[r2SCAN with the coupling to phonons] MgTi4N5 in No. 87, spin-orbit: if heavy: γ (r2SCAN, with SOC correction if any) = 8.81 mJ/(mol K²)
[r2SCAN meta-GGA] Ir4Zn3Al in No. 229: density ρ = 15.27 g/cm3, energy relative to competing phases = 44 meV per atom, cohesive energy = 4.98 eV atom⁻¹, DOS(EF) = 0.38 per eV per atom
[G₀W₀@r2SCAN (with r2SCAN's spin-orbit coupling added)] CdSiAs2 in P-42c: computed G0W0+SOC direct band gap = 0.67 eV, computed energy difference between the lowest direct and fundamental quasiparticle gaps (G₀W₀ including spin–orbit coupling) = 0.12 eV
[PBE0] HfTi2GeO8 in No. 5: Eg^PBE0 = 5.23 eV
[Boltzmann equation in PET-MAD, on a structure that the potential relaxed and DFT didn't] LiHf4TiCo5Sb4Te2 in No. 156, temperature: 300: coherence fraction κC/κL at room temperature (MLIP, BTE) = 6.29 %, proportion of heat-carrying phonon scattering due to 4-phonon interactions at room temperature (Peierls-Boltzmann equation, machine-learning force field) = 6.3 %, phonon mean free path at which the normalized cumulative κL reaches 0.5 (BTE with an MLFF, T = 300 K) = 20.7 nm, MLIP lattice thermal conductivity in the a direction at room temperature from the phonon BTE = 4.76 W/(m·K), MLIP-BTE κl ∥ b at room temperature = 4.76 W/(m·K), κL along c at room temperature (MLIP-BTE) = 0.63 W/(m·K)
[r2SCAN meta-GGA] MgZn2N2 in Ibca: density ρ = 5.23 g/cm3, energy relative to competing phases = 0 meV per atom, cohesive energy = 3.20 eV atom⁻¹
[HSE06 hybrid DFT] SmHgW2O8 in No. 2 (remark: 4f levels left out): computed energy band gap = 3.8 eV
[r2SCAN meta-GGA] CaHfSi2O7 in No. 5: shear modulus of elasticity = 69 GPa, E = 180 GPa